DFT results

1. Ca2Au4AgGa3 (P-4m2): N12 (remark: doubtful: it includes the strain energy of another functional's geometry) ΔHf -0.40 eV atom⁻¹
2. TiMo3Te8 (Cm), I substitutional on Te (site 1 of 4), 1 in 16: rVV10 N(E) within ~0.4 eV of EF 0.411 states/eV per atom
3. La2Ni3AgSi4 (P-4m2), neutral Si vacancy (site 2 of 3), 30-atom cell, from the pure elements: r²SCAN ΔEf 2.31 eV
4. V5Cr4Zn (P4/mmm), (110) surface, 4.1 Å film: r²SCAN theoretical Eg 0.00 eV
5. Heusler ZrRu2Sn, In substitutional on Sn, 1 in 8: HSEsol N(E) within ~0.4 eV of EF 0.123 states/eV per atom
6. BaCaMnCoO5 (I4/mmm): N12 N(E) within ~0.4 eV of EF 0.432 states/eV per atom, spin polarization near the Fermi level -26.45 %, highest spin moment of any atom 2.981 μ_B
7. La5In3O (Fmmm): rev-vdW-DF2 (remark: doubtful: the average over energy may be far from the value at the Fermi level itself, and can even change the other way) N(E) within ~0.4 eV of EF 1.044 states/eV per atom
8. ReO3 (P6/mmm), (10-10) slab, 6.2 Å film: HSE (remark: doubtful: it includes the strain energy of another functional's geometry) E_surf 0.97 J m⁻²
9. SrCuMnSe3 (P21/m): SevenNet-l3i5 (machine-learned potential) bulk modulus K 44 GPa
10. ScZrRh2 (Fm-3m), (110) slab, 6.8 Å film: PET-OMat-S (machine-learned potential) E_surf 1.40 J m⁻²
11. Y2ScNiCu2Al3 (Amm2), neutral Sc-on-Y antisite, 36-atom cell: r²SCAN average outward displacement of the defect's nearest neighbors -0.071 Å, largest displacement of a host atom 0.116 Å
12. AgInGeO4 (I-4), (100) slab, 10.8 Å film: SevenNet-l3i5 (machine-learned potential) E_surf 0.65 J m⁻²
13. Ti2Ag (I4/mmm), (100) slab, 5.8 Å film: HSEsol N(E) within ~0.2 eV of EF 0.884 states/eV per atom
14. rhombohedral BaBiO3 (R-3), (11-20) slab, 6.2 Å film: HSE theoretical Eg 2.03 eV
15. TmVO4 (I41/amd), (100) surface, 7.1 Å film: MACE-MPA-0 (machine-learned potential) E_surf 0.63 J m⁻²
16. Ba2Mg2PbGe (Imma): HSE N(E) within ~0.4 eV of EF 0.096 states/eV per atom, alloy formation enthalpy from the P4/nmm parent compounds BaMgPb and BaMgGe 15.92 meV per atom
17. Cu4ZnCdGe2S2Se6 (Cm): HSE theoretical Eg 1.08 eV
18. Zn8SSe7 (Cm), neutral Se-site vacancy (site 5 of 5), 32-atom cell, from the pure elements: r²SCAN+SOC (remark: doubtful: it includes the strain energy of another functional's geometry) ΔEf 3.87 eV
19. rock-salt MgSe (Fm-3m): DFT-LDA atomic volume 19.5 Å3/atom
20. TaNb2Ge6 (C222): MACE-MPA-0 (machine-learned potential) G_VRH 113.0 GPa, VRH-averaged elastic modulus E 281.1 GPa, ν_VRH 0.244, polycrystalline longitudinal sound velocity 6.054 km s⁻¹, polycrystalline shear wave velocity 3.524 km s⁻¹, θD^el 459.3 K
21. WPt4 (I4/m), (110) slab, 8.8 Å film: optB86b-vdW N(E) within ~0.2 eV of EF 0.896 states/eV per atom
22. NbIr3 (Pm-3m), Pb substitutional on Ir, 1 in 24: PET-OMAD-S (machine-learned potential) substitutional energy 2.90 eV
23. Zr2Ti3Ir (R-3m), W substituting for Ti, 1 in 12: r²SCAN+SOC (remark: doubtful: it includes the strain energy of another functional's geometry) substitutional energy 0.31 eV
24. MgAgCu2 (I4/mmm), (100) surface, 7.7 Å film: EAM (force field) E_surf 0.91 J m⁻²